Simulation summary

| Compound | Method | Energy from the start [eV] |
|---|---|---|
| Si: the Si(001) surface with 1 B and 2 Si added, structure 1501f7 | PBEsol | -0.75 |